Simulation summary

At the rev-vdW-DF2 level, Al(C$_2$H$_5$)$_2$(CH$_3$O) adsorbate on Al$_3$Ta(110), Al-terminated (remark: some starts fell apart, so it may be short-lived) shows a shortest Al-Al bond length at the adsorbate/surface interface of 2.65 Å, a d(Al_ads–Ta_surf), shortest of 2.81 Å, a d(C_ads–Al_surf), shortest of 2.15 Å, a d(O_ads–Al_surf), shortest of 1.88 Å, a longest intra-adsorbate Al-C bond length of 2.38 Å and a C-C bond length of the adsorbed species of 1.53 Å. At the rev-vdW-DF2 level, Al(C$_2$H$_5$)Cl adspecies on the Al termination of CuAl$_2$(001) (theta phase) shows a shortest Al-Al bond length at the adsorbate/surface interface of 2.61 Å, a d(Cl_ads–Al_surf), shortest of 2.39 Å, an intra-adsorbate Al–C bond length of 1.98 Å, an intra-adsorbate C–H bond length of 1.10 Å, a C-C bond length of the adsorbed species of 1.54 Å and an intra-adsorbate Al–Cl bond length of 2.33 Å. At the rev-vdW-DF2 level, AlO adsorbate on RuAl(100), Al-terminated shows a shortest Al-Al bond length at the adsorbate/surface interface of 2.76 Å, a d(O_ads–Al_surf), shortest of 1.93 Å and an intra-adsorbate Al–O bond length of 1.82 Å. At the rev-vdW-DF2 level, AlClI$_2$ adsorbed on Al$_3$Sc(111) exposing both Al and Sc atoms shows a shortest Al-Al bond length at the adsorbate/surface interface of 2.71 Å, a d(Al_ads–Sc_surf), shortest of 3.04 Å, a d(Cl_ads–Sc_surf), shortest of 2.83 Å, a d(I_ads–Sc_surf), shortest of 3.15 Å, an intra-adsorbate Al–Cl bond length of 2.21 Å and an intra-adsorbate Al–I bond length of 2.71 Å.